DFT results

We ran r²SCAN on HfCoNiSi$_2$ [Cmme] (remark: doubtful: it includes the strain energy of another functional's geometry) and found that its ΔE vs. Cccm order is -1.104 meV/atom.